Computed values

rhombohedral KLaO<sub>2</sub> (10-14) on top of tetragonal Sr<sub>2</sub>TiO<sub>4</sub> (001) | r2SCAN+rVV10 | work of separation W<sub>sep</sub>: 1.53 J/m^2 | closest atomic contact across the interface: 2.40 Å | interfacial dipole energy: 0.0449 eV
Mo(110) on TaN-ended TaN(10−11) (tungsten carbide structure) | r2SCAN+rVV10 | work of separation W<sub>sep</sub>: 4.46 J/m^2 | interfacial work of adhesion (bounded above by 2γ of the metal): 4.46 J/m^2 | θ<sub>c</sub>: 71.1 ° | metal–substrate distance: 2.02 Å
cubic TmAu (100) on top of MoSi2-type TaNi<sub>2</sub> (001) | r2SCAN+rVV10 | work of separation W<sub>sep</sub>: 3.93 J/m^2 | closest atomic contact across the interface: 2.63 Å | work function of TmAu minus that of TaNi<sub>2</sub>: -1.58 eV
Fm-3m HoS(100) on Fm-3m TiN(100) | r2SCAN+rVV10 | work of separation W<sub>sep</sub>: 0.902 J/m^2 | closest atomic contact across the interface: 2.59 Å | work function of HoS minus that of TiN: -0.429 eV
cubic TiW (100) [bcc (100)] on top of orthorhombic MgB<sub>4</sub> (101) | r2SCAN+rVV10 (remark: this method failed a lab check: work of separation) | work of separation W<sub>sep</sub>: 3.32 J/m^2
Fm-3m Pt(111) on Pm-3m LaSn3(110), fit 2 | r2SCAN+rVV10 | work of separation W<sub>sep</sub>: 3.01 J/m^2 | closest atomic contact across the interface: 2.66 Å | work function of Pt minus that of LaSn<sub>3</sub>: 2.54 eV
orthorhombic Ru<sub>5</sub>Si<sub>3</sub> (010) on top of TaN (10-11) [P-6m2], coincidence cell 2 | r2SCAN+rVV10 | work of separation W<sub>sep</sub>: 4.83 J/m^2 | closest atomic contact across the interface: 2.08 Å | work function of Ru<sub>5</sub>Si<sub>3</sub> minus that of TaN: 0.222 eV
P63mc PbI2(0001) [4H polytype] on I-42d CuGaSe2(110) | r2SCAN+rVV10 | work of separation W<sub>sep</sub>: 0.190 J/m^2 | closest atomic contact across the interface: 3.70 Å | interfacial dipole energy: -0.0829 eV
Ru (0001) deposited on Sc<sub>2</sub>Si<sub>2</sub>O<sub>7</sub> (111) (thortveitite type) | r2SCAN+rVV10 (remark: this method failed a lab check: a work of adhesion's change between two substrates) | work of separation W<sub>sep</sub>: 1.03 J/m^2 | interfacial work of adhesion (bounded above by 2γ of the metal): 1.03 J/m^2 | θ<sub>c</sub>: 133 °
F-43m InAs(110) on P2/c ScNbO4(110) | r2SCAN+rVV10 | work of separation W<sub>sep</sub>: 0.469 J/m^2 | closest atomic contact across the interface: 2.10 Å | interfacial dipole energy: 0.520 eV
hexagonal InGaO<sub>3</sub> (11-20) on top of cubic KTaO<sub>3</sub> (110) | r2SCAN+rVV10 | work of separation W<sub>sep</sub>: 1.34 J/m^2 | closest atomic contact across the interface: 1.90 Å | interfacial dipole energy: -0.913 eV
I41/amd WB(001) on Fm-3m Cu(111), fit 2 | r2SCAN+rVV10 | work of separation W<sub>sep</sub>: 4.12 J/m^2 | closest atomic contact across the interface: 2.10 Å | work function of WB minus that of Cu: -0.261 eV
hexagonal Ti<sub>2</sub>AlC (0001) on top of orthorhombic Ca<sub>2</sub>Sn (100) | r2SCAN+rVV10 (remark: this method failed a lab check: work of separation) | work of separation W<sub>sep</sub>: 1.69 J/m^2
trigonal HfSe<sub>2</sub> (0001) on top of rhombohedral BaTiF<sub>6</sub> (11-20) | r2SCAN+rVV10 | work of separation W<sub>sep</sub>: 0.208 J/m^2 | closest atomic contact across the interface: 2.95 Å | interfacial dipole energy: -0.0981 eV
Cmcm NbB(010) on P41212 Ti5Si4(100) | r2SCAN+rVV10 | work of separation W<sub>sep</sub>: 4.20 J/m^2 | closest atomic contact across the interface: 2.28 Å | work function of NbB minus that of Ti<sub>5</sub>Si<sub>4</sub>: 0.372 eV
cubic CaO (100) on top of cubic Ge (110), coincidence cell 2 | r2SCAN+rVV10 | work of separation W<sub>sep</sub>: 0.642 J/m^2 | closest atomic contact across the interface: 1.88 Å | interfacial dipole energy: -1.96 eV